First-principles data

Q: What does DFT (r2SCAN) give for Cs4B9S9 (No. 2)?
A: The E above hull is 0.0 meV/atom, the cohesive energy is 4.77 eV/atom and the theoretical density is 2.80 g cm⁻³.

Q: What does DFT (r2SCAN) give for Sc6InAl (No. 123)?
A: The 3d orbital population per Sc atom (occupied states) is 1.8, the centroid of the occupied Sc 3d PDOS (EF = 0) is -1.07 eV, the 5s orbital population per In atom (occupied states) is 1.2, the centroid of the occupied In 5s PDOS (EF = 0) is -5.91 eV, the 5p orbital population per In atom (occupied states) is 2.9 and the centroid of the occupied In 5p PDOS (EF = 0) is -1.93 eV.

Q: What does r2SCAN+rVV10 give for V3InSb5 (P6/mmm)?
A: The electric field gradient Vzz at V is -6.20 ×10²¹ V/m², the EFG asymmetry (V) is 0.72, the V NQCC (absolute value) is 7.79 MHz, the maximum vanadium nuclear quadrupole resonance (NQR) frequency is 1.58 MHz, the electric field gradient Vzz at In is -3.57 ×10²¹ V/m² and the EFG asymmetry (In) is 0.53.

Q: What does DFT (r2SCAN) give for Ca3LaZn4 (No. 123)?
A: The electric field gradient Vzz at La is -2.94 ×10²¹ V/m², the EFG asymmetry (La) is 0.00, the La NQCC (absolute value) is 14.6 MHz and the maximum lanthanum nuclear quadrupole resonance (NQR) frequency is 3.13 MHz.

Task: estimate the DFT (r2SCAN) result for Cu3Si (No. 221).
Answer: electronic density of states at the Fermi level N(EF) 0.27 per eV per atom

Q: What does r2SCAN+rVV10 give for In4SnSe7 (No. 7)?
A: The electron effective mass in a direction tilted 7 degrees from the a axis is 0.24 m_0, the b-axis electron effective mass is 0.25 m_0 and the me* at 7° from the ab-plane normal is 0.75 m_0.

Q: What does DFT (r2SCAN) give for LaPd6P4 (No. 187)?
A: The imaginary part of the interband dielectric function at 3 eV is 11 and the imaginary part of the interband dielectric function at 5 eV is 8.2.

Task: estimate the DFT (r2SCAN) result for Fe3Si (No. 139).
Answer: average Bader charge of Fe 0.11 e and average Bader charge of Si -0.33 e

Task: estimate the r2SCAN+rVV10 result for CsSrHoCl6 (No. 149).
Answer: mean atomic volume 36 Å³/atom

Task: estimate the DFT (r2SCAN) result for Sr3Ce2UN6 (No. 12).
Answer: Fermi-level density of states g(EF) in the presence of SOC 0.66 per eV per atom

Task: estimate the r2SCAN+rVV10 result for Ce4B4I5 (No. 12).
Answer: b-axis electron effective mass 0.094 m_0 and c-axis electron effective mass 3.8 m_0

Q: What does DFT (r2SCAN) give for Ca3Cu2Ge3 (No. 63)?
A: The perceptual lightness L* is 74, the redness (a*) is 2, the CIE b* is -2 and the chroma C* is 3.

Q: What does DFT (r2SCAN) give for NbV5Mo2 (No. 139)?
A: The perceptual lightness L* is 81, the redness (a*) is -1, the CIE b* is 4 and the chroma C* is 4.

Task: estimate the DFT (r2SCAN) result for Ba2CdAmO6 (No. 225).
Answer: 5f orbital population per Am atom (occupied states) 5.8, VBM-referenced center of mass of the occupied Am 5f partial DOS -1.77 eV, 2p orbital population per O atom (occupied states) 4.9 and VBM-referenced center of mass of the occupied O 2p partial DOS -2.37 eV

Task: estimate the DFT (r2SCAN) result for La2PtAgGe4 (Amm2).
Answer: formation energy -0.8 eV/atom

Task: estimate the hybrid DFT (HSE06) result for Tl2CuNiCl6 (No. 139).
Answer: maximum absolute site-projected moment within Ni spheres 1.65 μ_B and maximum absolute site-projected moment within Cu spheres 0.61 μ_B